Simulation summary

| crystal | space group | case | theory | remark | ΔE_f [eV] |
|---|---|---|---|---|---|
| W3Ag | No. 221 | Ag_W^0 center, 32-atom cell, W-rich | MS2 | doubtful: it includes the strain energy of another functional's geometry | -1.35 |
| MnFeCoNi | No. 119 | Fe_Ni^0 center, 32-atom cell, from the pure elements | MACE-MPA-0 (machine-learned potential) | - | 0.22 |
| Ti3Ag3S8 | R-3m | neutral Ti-on-Ag antisite (4-fold site), 28-atom cell, from the pure elements | PET-OMat-S (machine-learned potential) | - | -2.46 |
| Pd9In2Sb | P4/mmm | neutral Pd vacancy (site 4 of 4), 24-atom cell, from the pure elements | MS1 | doubtful: it includes the strain energy of another functional's geometry | 1.06 |